DFT results

| compound | symmetry | case | functional | remark | surface formation energy [J m-2] |
|---|---|---|---|---|---|
| PtCaGe | P-62m, No. 189 | (10-10)-oriented surface, thickness t = 18.2 Å | hybrid DFT (HSE06) | doubtful: it includes the strain energy of another functional's geometry | 0.98 |